DFT results

Mo(110)-(2×1) with 0.5 ML of O in threefold hollow sites, Si atom (in C6H15O3Si; bonded to 3 O, and to O of the surface) of reacted Si(OEt)4 (split into C6H15O3Si (on Mo and O) and C2H5O (on Mo)), adsorbate coverage of 0.89 per nm² by r2SCAN on r2SCAN+rVV10 geometries (remark: other products may be lower) => ground-state Bader charge of Si 3.19 e, Bader charge on core-ionised Si, counting the hole's positive charge 3.39 e, gain in QTAIM electron population of the adsorbate due to the core hole (exaggerates the charge transfer) 0.47
(101)-oriented α-cristobalite SiO$_{2}$ with a single-silanol surface concentration of 4.9 × 10¹⁴ cm⁻², Si atom (in C4H11OSi; bonded to O and 2 C, and to O of the surface) of the adsorbed product of the step O-H* + SiMe3(OEt) → O-SiMe2(OEt)* + CH4, adsorbate coverage of 0.61 per nm² by r2SCAN on r2SCAN+rVV10 geometries (remark: the product may have lower forms) => ground-state Bader charge of Si 3.00 e, Bader charge on core-ionised Si, counting the hole's positive charge 2.58 e, gain in QTAIM electron population of the adsorbate due to the core hole (exaggerates the charge transfer) 0.20
4H-SiC (P63mc), P on C's site next to interstitial C, 4H polytype, charge +1, on the C site with 4 Si at 1.89 Å, atom: Si with 3 C at 1.85 to 1.87 Å and 1 P at 2.28 Å, 2.3 Å from the defect by r²SCAN => ground-state Bader charge of Si 2.62 e, Δq$_{Bader}$(Si) relative to the pristine bulk -0.12 e
W (Im$\bar{3}$m, cubic), vacancy-mediated migration of Si, occupying the W lattice site, associated with a missing W atom by r²SCAN => net atomic charge of Si from Bader analysis, lowest-energy state -0.39 e, m_Si, lowest-energy state 0.0 Bohr magnetons, ground-state relaxation volume -8.2 Å3, shortest Si-W distance in the lowest-energy state 2.69 Å
bare Rh(111), Si atom (in BrSi; bonded to Br, and to 3 Rh of the surface) of reacted SiBr4 (split into BrSi (on Rh) and 3 × Br (on Rh)), coverage 1.01 per nm² by r2SCAN on r2SCAN+rVV10 geometries (remark: other products may be lower) => ground-state Bader charge of Si 1.58 e, Bader charge on core-ionised Si, counting the hole's positive charge 0.46 e, gain in QTAIM electron population of the adsorbate due to the core hole (exaggerates the charge transfer) 1.79
Si(100)-(2×1):F with F–Si–Si–F dimers, surface Si atom (bonded to 3 Si, and to C of the adsorbate; 1.5 Å below the adsorbate-free surface's top heavy atom) beside reacted GaEt3 (split into C4H10FGa (with F from the slab, with no bond to the surface) and C2H5 (on Si)), adsorbate coverage of 0.85 per nm² by r2SCAN on r2SCAN+rVV10 geometries (remark: other products may be lower) => ground-state Bader charge of Si 0.84 e, Bader charge on core-ionised Si, counting the hole's positive charge -0.71 e
bare NiSi(010), in the setting Pnma, whose b is the shortest axis, surface Si atom (bonded to 4 Ni and Si, and to Si of the adsorbate; 0.2 Å above the adsorbate-free surface's top heavy atom) beside intact adsorbed SiH2I2, coverage 0.89 per nm² by r2SCAN on r2SCAN+rVV10 geometries (remark: the thin slab distorts; the surface is metastable, as it has a lower form; partly dissociated, with a bond stretched by over 18%; at best metastable, as a reacted form is lower) => ground-state Bader charge of Si 0.39 e, Bader charge on core-ionised Si, counting the hole's positive charge -0.68 e
β-Si$_{3}$N$_{4}$(10$\bar{1}$0) (4.5 NH$_{2}$/nm², 4.5 NH/nm²), surface Si atom (bonded to 4 N; 3.2 Å below the surface's top heavy atom; one of 6 alike) by r2SCAN on r2SCAN+rVV10 geometries => ground-state Bader charge of Si 3.08 e, Bader charge on core-ionised Si, counting the hole's positive charge 3.05 e
Si2N2O (Cmc21), vacancy of O, charge +2 by r²SCAN (remark: the vacancy's electrons may be shared out unevenly) => Si Bader charge averaged over 2 atoms located 2.2 Å from the center of the defect 2.95 e, N Bader charge averaged over 2 atoms located 2.7 Å from the center of the defect -2.28 e, N Bader charge averaged over 4 atoms located 2.8 Å from the center of the defect -2.28 e, O Bader charge averaged over 2 atoms located 3.3 Å from the center of the defect -1.63 e, Si Bader charge averaged over 2 atoms located 3.4 Å from the center of the defect 3.13 e, N Bader charge averaged over 2 atoms located 3.5 Å from the center of the defect -2.31 e
AlN (F$\bar{4}$3m, cubic), Si_Al at the (111) intrinsic stacking fault, q = +1 by r2SCAN (VASP) => Bader charge of Si at the site nearest the fault plane 3.0 e, minimum Si–N separation for the site nearest the fault plane 1.769 Å, off-center displacement of Si at the site closest to the fault plane 0.00 Å, net atomic charge of Si from Bader analysis, far from the fault 3.0 e, minimum Si–N distance far from the fault plane 1.779 Å, off-site shift Δr(Si) at a site remote from the fault 0.00 Å
Si_i in amorphous TiSi, initially placed in the largest voids and relaxed, averaged over sites by r²SCAN (remark: a learned potential made the glass) => q$_{Bader}$(Si) at the energy minimum -0.89 e, Bader volume of Si at rest 17.2 Å3, local magnetic moment of Si in the relaxed position 0.0 Bohr magnetons, d$_{NN}$ of Si at its relaxed site 2.30 Å
bare, unpassivated ($\bar{1}$11) surface of the monoclinic polymorph of HfO$_{2}$, Si atom (bonded to N and 3 C) of intact adsorbed SiMe3(NMe2), adsorbate coverage of 0.76 per nm² by r2SCAN on r2SCAN+rVV10 geometries => ground-state Bader charge of Si 2.84 e, Bader charge on core-ionised Si, counting the hole's positive charge 2.02 e, gain in QTAIM electron population of the adsorbate due to the core hole (exaggerates the charge transfer) 0.11
pristine CoSi$_{2}$(111) terminated by a complete Si–Co–Si triple layer, surface Si atom (bonded to 3 Co and Si, and to N of the adsorbate; 0.1 Å above the adsorbate-free surface's top heavy atom) beside reacted SiH3(NEt2) (split into C4H12NSi (on Co and Si) and H (on Co and Si)), adsorbate coverage of 0.91 per nm² by r2SCAN on r2SCAN+rVV10 geometries (remark: other products may be lower) => ground-state Bader charge of Si 0.94 e, Bader charge on core-ionised Si, counting the hole's positive charge 0.07 e
clean amorphous InGaZnO$_{4}$ surface, Si atom (bonded to H and 3 C) of intact adsorbed SiHMe3, adsorbate coverage of 0.86 per nm² by r2SCAN on r2SCAN+rVV10 geometries (remark: one small patch, and a learned potential made the glass; at best metastable, as a reacted form is lower) => ground-state Bader charge of Si 2.73 e, Bader charge on core-ionised Si, counting the hole's positive charge 1.76 e, gain in QTAIM electron population of the adsorbate due to the core hole (exaggerates the charge transfer) 0.16
clean Ru(0001), Si atom (in C3H9Si; bonded to 3 C, and to 3 Ru of the surface) of reacted SiMe3Cl (split into C3H9Si (on Ru) and Cl (on Ru)), adsorbate coverage of 0.99 per nm² by r2SCAN on r2SCAN+rVV10 geometries (remark: other products may be lower) => ground-state Bader charge of Si 2.09 e, Bader charge on core-ionised Si, counting the hole's positive charge 1.13 e, gain in QTAIM electron population of the adsorbate due to the core hole (exaggerates the charge transfer) 1.03
clean (100) surface of TiN, Si atom (in C4H12NSi; bonded to N and 2 C, and to Ti of the surface) of the adsorbed product of the step SiMe2(NMe2)2 → SiMe2(NMe2)* + NMe2*, adsorbate coverage of 0.86 per nm² by r2SCAN on r2SCAN+rVV10 geometries (remark: the product may have lower forms) => ground-state Bader charge of Si 1.72 e
clean Cu(111), Si atom (in Cl5Si2; bonded to 3 Cl and Si) of reacted Si2Cl6 (split into Cl5Si2 (on Cu) and Cl (on Cu)), adsorbate coverage of 1.14 per nm² by r2SCAN on r2SCAN+rVV10 geometries (remark: other products may be lower) => ground-state Bader charge of Si 1.88 e, Bader charge on core-ionised Si, counting the hole's positive charge 1.25 e, gain in QTAIM electron population of the adsorbate due to the core hole (exaggerates the charge transfer) 0.72
amorphous Al2O3 with 7.2 OH per nm², Si atom (bonded to 2 H and 2 Cl, and to O of the surface) of intact adsorbed SiH2Cl2, coverage 0.90 per nm² by r2SCAN on r2SCAN+rVV10 geometries (remark: one small patch, and a learned potential made the glass; the surface is metastable, as it has a lower form; a bond of the surface opens) => ground-state Bader charge of Si 2.81 e, Bader charge on core-ionised Si, counting the hole's positive charge 2.11 e, gain in QTAIM electron population of the adsorbate due to the core hole (exaggerates the charge transfer) 0.23
clean (110) surface of NiAl, Si atom (bonded to 4 F, and to Ni of the surface) of intact adsorbed SiF4, adsorbate coverage of 1.08 per nm² by r2SCAN on r2SCAN+rVV10 geometries (remark: partly dissociated, with a bond stretched by over 18%) => ground-state Bader charge of Si 2.48 e, Bader charge on core-ionised Si, counting the hole's positive charge 2.21 e, gain in QTAIM electron population of the adsorbate due to the core hole (exaggerates the charge transfer) 0.97